HISS + transition-state theory with a kT/h prefactor run on Si dangling bond back-bonded to two Si and one O near the interface of the HfO₂/SiO₂/Si(001) stack, 0.6 Å into the Si from interface 1, the upper (001) face of Si against SiO2, total charge 0, reaction: Si-H → bare Si + H in a nearby bond (remark: one path at one site in one model; the same calculation in HSE06 missed its lab check) finished: lg(k_f/s⁻¹), ZPE-corrected, at 125 °C = -28.8, lg(k_f/s⁻¹), ZPE-corrected, at 400 °C = -11.5
RPBE + transition-state theory with a kT/h prefactor run on a Si dangling bond (backed by one Ge, one O and one Si) near the interface of HfO2/SiO2 on Si0.75Ge0.25(001) strained to Si, 0.6 Å into the Si0.75Ge0.25 from interface 1, the upper (001) face of Si0.75Ge0.25 against SiO2, total charge 0, reaction: Si-F + H2O → Si-OH + HF (remark: one path at one site in one model; more than one step, with one saddle converged; not checked against measurements) finished: lg(k_f/s⁻¹), ZPE-corrected, at 125 °C = -27.6, lg(k_f/s⁻¹), ZPE-corrected, at 400 °C = -10.8, log10 of the reverse-reaction rate per second with zero-point vibrational energy correction, 125 °C = -4.9, log10 of the reverse-reaction rate per second with zero-point vibrational energy correction, 400 °C = 2.6
RPBE + transition-state theory with a kT/h prefactor run on Si dangling bond with mixed back-bonding (two C, one N) near nitrided-SiO₂-covered 4H-SiC(11-20), 0.6 Å into the 4H-SiC from interface 2, total charge 0, reaction: Si-H → H in one of that atom's back bonds (remark: one path at one site in one model; the same calculation in HSE06 missed its lab check) finished: lg(k_f/s⁻¹), ZPE-corrected, at 125 °C = -23.4, lg(k_f/s⁻¹), ZPE-corrected, at 400 °C = -8.3, log10 of the reverse-reaction rate per second with zero-point vibrational energy correction, 125 °C = 8.9, log10 of the reverse-reaction rate per second with zero-point vibrational energy correction, 400 °C = 10.8
HSE06 + transition-state theory with a kT/h prefactor run on single O vacancy in the near-interface region of an amorphous Al₂O₃/(-201)-oriented β-Ga₂O₃ structure, 1.1 Å into the amorphous Al2O3 from interface 1, total charge 0, reaction: the O vacancy + H2 → 2 H on its cations (remark: one path at one site in one model; not checked against measurements) finished: lg(k_f/s⁻¹), ZPE-corrected, at 125 °C = 8.4, lg(k_f/s⁻¹), ZPE-corrected, at 400 °C = 10.5, log10 of the reverse-reaction rate per second with zero-point vibrational energy correction, 125 °C = -19.1, log10 of the reverse-reaction rate per second with zero-point vibrational energy correction, 400 °C = -5.8
r2SCAN + transition-state theory with a kT/h prefactor run on V_O defect in the interface region of a-HfO₂ on a-InGaZn₄O₇, 6.6 Å into the amorphous InGaZn4O7 from interface 2, total charge +2, reaction: H in the O vacancy + H on a nearby anion → the vacancy + H2 (remark: one path at one site in one model; not checked against measurements) finished: lg(k_f/s⁻¹), ZPE-corrected, at 125 °C = -6.7, lg(k_f/s⁻¹), ZPE-corrected, at 400 °C = 1.6, log10 of the reverse-reaction rate per second with zero-point vibrational energy correction, 125 °C = 1.2, log10 of the reverse-reaction rate per second with zero-point vibrational energy correction, 400 °C = 6.2
r2SCAN + transition-state theory with a kT/h prefactor run on Ge•(Si₂Ge) dangling bond near the relaxed Si₀.₇₅Ge₀.₂₅(001)/SiO₂ boundary, 0.9 Å into the Si0.75Ge0.25 from interface 1, total charge +1, reaction: Ge-H + H in a bond of the channel → bare Ge + H2 (remark: one path at one site in one model; the same calculation in HSE06 missed its lab check) finished: lg(k_f/s⁻¹), ZPE-corrected, at 125 °C = 2.1, lg(k_f/s⁻¹), ZPE-corrected, at 400 °C = 6.7, log10 of the reverse-reaction rate per second with zero-point vibrational energy correction, 125 °C = 10.9, log10 of the reverse-reaction rate per second with zero-point vibrational energy correction, 400 °C = 12.0
HISS + transition-state theory with a kT/h prefactor run on near-interface Si dangling-bond defect backed by one Si and two O in SiO₂ on Si(001) (model 2), 0.9 Å into the amorphous SiO2 from interface 1, total charge +1, reaction: Si-H + H in a bond of the channel → bare Si + H2 (remark: one path at one site in one model; the bonds that change differ from those named; the same calculation in HSE06 missed its lab check) finished: lg(k_f/s⁻¹), ZPE-corrected, at 125 °C = -5.9, lg(k_f/s⁻¹), ZPE-corrected, at 400 °C = 2.0
HSE06 + transition-state theory with a kT/h prefactor run on As_2O≡Ga• near Al₂O₃ on cation-terminated In₀.₅Ga₀.₅As(001), 0.5 Å into the In0.5Ga0.5As from interface 2, the lower cation-terminated (001) face of In0.5Ga0.5As against Al2O3, total charge 0, reaction: Ga-H + H′2 → Ga-H′ + HH′ (remark: one path at one site in one model; the reactants have a lower arrangement; not checked against measurements) finished: lg(k_f/s⁻¹), ZPE-corrected, at 125 °C = 9.8, lg(k_f/s⁻¹), ZPE-corrected, at 400 °C = 11.3
HSE06 + transition-state theory with a kT/h prefactor run on Si dangling bond backed by two Si and one Ge near the SiO₂/Si₀.₅Ge₀.₅(001) interface, with the Si₀.₅Ge₀.₅ strained to Si, 0.8 Å into the Si0.5Ge0.5 from interface 2, total charge 0, reaction: Si• + H2O → Si-OH + H (remark: one path at one site in one model; the bonds that change differ from those named; the released atom ends up bonded, not free; an end point may not be fully relaxed; not checked against measurements) finished: lg(k_f/s⁻¹), ZPE-corrected, at 125 °C = 1.4, lg(k_f/s⁻¹), ZPE-corrected, at 400 °C = 6.3, log10 of the reverse-reaction rate per second with zero-point vibrational energy correction, 125 °C = -5.7, log10 of the reverse-reaction rate per second with zero-point vibrational energy correction, 400 °C = 2.1
r2SCAN+rVV10 + transition-state theory with a kT/h prefactor run on missing O atom near the interface of amorphous SiO₂ with amorphous InGaZnO₄, atomistic model 2, 1.8 Å into the amorphous SiO2 from interface 1, total charge 0, reaction: Si-Si + HF → Si-F + H-Si (remark: one path at one site in one model; may include a change elsewhere in the stack; the reactants have a lower arrangement; not checked against measurements) finished: lg(k_f/s⁻¹), ZPE-corrected, at 125 °C = 1.8, lg(k_f/s⁻¹), ZPE-corrected, at 400 °C = 6.5
HISS + transition-state theory with a kT/h prefactor run on three-coordinated Si defect (2 × N, 1 × O neighbors) near the interface of Si(001) with Si₄O₅N₂, 1.9 Å into the amorphous Si4O5N2 from interface 1, total charge 0, reaction: Si-H + H′2 → Si-H′ + HH′ (remark: one path at one site in one model; not checked against measurements) finished: lg(k_f/s⁻¹), ZPE-corrected, at 125 °C = -24.8, lg(k_f/s⁻¹), ZPE-corrected, at 400 °C = -9.2, log10 of the reverse-reaction rate per second with zero-point vibrational energy correction, 125 °C = -25.4, log10 of the reverse-reaction rate per second with zero-point vibrational energy correction, 400 °C = -9.5
HSE06 + transition-state theory with a kT/h prefactor run on V_O defect in the interface region of a-HfO₂ on a-Al₂O₃, 5.0 Å into the amorphous Al2O3 from interface 1, total charge 0, reaction: the O vacancy + H2 → 2 H on its cations (remark: one path at one site in one model; may include a change elsewhere in the stack; not checked against measurements) finished: lg(k_f/s⁻¹), ZPE-corrected, at 125 °C = 8.8, lg(k_f/s⁻¹), ZPE-corrected, at 400 °C = 10.7, log10 of the reverse-reaction rate per second with zero-point vibrational energy correction, 125 °C = -29.1, log10 of the reverse-reaction rate per second with zero-point vibrational energy correction, 400 °C = -11.7
HISS + transition-state theory with a kT/h prefactor run on regular O atom near the interface of amorphous Al2O3 on ZnO(11-20), 5.3 Å into the amorphous Al2O3 from interface 1, total charge +1, reaction: O-H → H on another O, sought towards the channel's middle (remark: one path at one site in one model; not checked against measurements) finished: lg(k_f/s⁻¹), ZPE-corrected, at 125 °C = 0.8, lg(k_f/s⁻¹), ZPE-corrected, at 400 °C = 6.0, log10 of the reverse-reaction rate per second with zero-point vibrational energy correction, 125 °C = 0.5, log10 of the reverse-reaction rate per second with zero-point vibrational energy correction, 400 °C = 5.8
HSE06 + transition-state theory with a kT/h prefactor run on Ge dangling bond back-bonded to three Ge atoms near the GeO₂/Ge(001) interface (model 2), 0.2 Å into the Ge from interface 2, total charge 0, reaction: Ge• + H2 → Ge-H + H (remark: one path at one site in one model; the released atom ends up bonded, not free; not checked against measurements) finished: lg(k_f/s⁻¹), ZPE-corrected, at 125 °C = -3.3, lg(k_f/s⁻¹), ZPE-corrected, at 400 °C = 3.6, log10 of the reverse-reaction rate per second with zero-point vibrational energy correction, 125 °C = -1.3, log10 of the reverse-reaction rate per second with zero-point vibrational energy correction, 400 °C = 4.8
r2SCAN + transition-state theory with a kT/h prefactor run on In dangling bond (backed by two As and two O) near the interface of Al2O3 on In-terminated InAs(001), 1.0 Å into the InAs from interface 1, the upper cation-terminated (001) face of InAs against Al2O3, total charge 0, reaction: In• + H2 → In-H + H (remark: one path at one site in one model; the released atom ends up bonded, not free; may include a change elsewhere in the stack; a carrier stays in the bands, so the reacting atoms have another charge; not checked against measurements) finished: lg(k_f/s⁻¹), ZPE-corrected, at 125 °C = -8.4, lg(k_f/s⁻¹), ZPE-corrected, at 400 °C = 0.5, log10 of the reverse-reaction rate per second with zero-point vibrational energy correction, 125 °C = 4.9, log10 of the reverse-reaction rate per second with zero-point vibrational energy correction, 400 °C = 8.4
r2SCAN + transition-state theory with a kT/h prefactor run on N vacancy near the interface of SiO₂ deposited on the polar faces of Al₀.₂₅Ga₀.₇₅N, 1.3 Å into the Al0.25Ga0.75N from interface 1, the metal face, (0001), of Al0.25Ga0.75N against SiO2, total charge +1, reaction: the N vacancy + H2 → 2 H on its cations (remark: one path at one site in one model; not checked against measurements) finished: lg(k_f/s⁻¹), ZPE-corrected, at 125 °C = -1.8, lg(k_f/s⁻¹), ZPE-corrected, at 400 °C = 4.4, log10 of the reverse-reaction rate per second with zero-point vibrational energy correction, 125 °C = -7.6, log10 of the reverse-reaction rate per second with zero-point vibrational energy correction, 400 °C = 1.0